Crystal, Space group, System, Functional, Smallest eigenvalue of the on-site force-constant matrix of P [eV/Å²], Intermediate principal value of the onsite force-constant tensor Φii of the phosphorus atom [eV/Å²], on-site force constant of P along the stiffest direction [eV/Å²]
β-Si3N4, P63/m, "interstitial P, charge +2, 1 unpaired electron", r2SCAN, 3.8, 11.6, 13.5